compound	space group	system	functional	remark	calculated widest gap near the Fermi level [eV]	calculated gap between filled and empty levels [eV]	net spin moment of the cell [μB]	largest spin moment on one atom [μB]	observed
orthorhombic WO₃ (tungsten trioxide)	Pbcn, No. 60	Ti incorporated on the W sublattice, 1 in 8	HSE06	doubtful: the moment doesn't fit the electron count, so bands are partly filled on this k-mesh	1.362	0.000	1	0.409	undoped WO3 (P21/c): band gap = 2.7 eV (indirect)